First-principles data

Crystal & Space group & Case & Theory & Result \\
\hline
orthorhombic AlGa$_2$Ir & Cmcm & 193Ir Mössbauer spectrum & r2SCAN & iridium isomer shift referenced to metallic iridium 0.25 mm/s \\
La2S3 & Pnma & - & r2SCAN+rVV10 shifted to the HSE06 gap & theoretical offset of the absorption onset above the band gap 0.76 eV; E$_{onset}$ (direct absorption, α = 10/μm) 3.18 eV; α$_{direct}$ at λ = 589 nm 0.085 per μm; ideal solar cell efficiency for a 0.5 μm thick absorber with direct absorption only 11.4 % \\
FrAm(PO4)2 & C2/m & - & r2SCAN & saturation magnetic polarisation J$_s$ 0.21 T \\
rhombohedral NiSrF$_6$ & R$\bar{3}$m & - & r2SCAN+U & nickel 3d occupation number per atom 7.7; normalized first moment of the occupied Ni 3d projected density of states about the VBM -3.80 eV; fluorine 2p occupation number per atom 5.6; normalized first moment of the occupied F 2p projected density of states about the VBM -1.95 eV \\